Calculated properties

Si-Si back-bond oxidation of edge Si(OH)F-Si on an H-saturated Si10 cluster mimicking a (100) silicon face, by H2O2 and HF in water, 3 extra waters included explicitly, relative to the preassociated etchant at 1 M, multistep oxidation path by r2SCAN-D4/SMD//B3LYP-D4 (remark: this method missed its lab check; the change with temperature is unreliable) -> log10 of the Eyring rate constant per bond (s⁻¹) at 80 °C and 1 M preassociated etchant 4.5